Calculated properties

formula & symmetry & case & theory & calculated bandgap energy [eV] \\
\hline
C8H8N4O2 & P21/c & at 1 GPa & HSE06+D3 & 5.59 \\
Ru3CoAl4 & I4/mmm & - & HSE06 & 0.00 \\
La2CrIr3P4 & P-4m2 & - & rMGGAC & 0.00 \\
GeSi7C2 & R3m & - & GFN1-xTB (tight binding) & 0.00 \\